Calculated properties

Calculations on the Cl<sub>S</sub> defect in Al<sub>2</sub>SSe<sub>2</sub> (space group I4<sub>1</sub>md, no. 109) (on 1 of 6 sublattice sites) with LDA (remark: doubtful) yield a net spin moment of the cell of 0.000 μB and a largest spin moment on one atom of 0.000 μB.

Calculations on the Cu<sub>i</sub><sup>0</sup> defect in MgZrSi<sub>2</sub>O<sub>7</sub> (space group C2, no. 5) (33 atoms per supercell) with r²SCAN yield a net spin moment of the cell of 1 μB and a largest spin moment on one atom of 0.633 μB.